DFT results

According to r2SCAN+U, Ni5(PO4)2(P2O7)2 (P21/c, No. 14) has a J_s of 0.28 T and a spin polarization of the density of states at the Fermi level of -20 %.

According to r2SCAN, Hf2MoPt (P4/mmm, No. 123) has an atomic volume of 18.0 Å3/atom.